First-principles data

1. Sc5Zr5Ga6 (Amm2): r2SCAN meta-GGA density 5.58 g/cm³, energy above competing phases 16 meV/atom, cohesive energy 4.68 eV/atom, states at Fermi level 0.73 per eV per atom
2. Ag16CuZn7Sn8Te8S24 (Cm): r²SCAN+rVV10 magnetic moment 0.0 μB per atom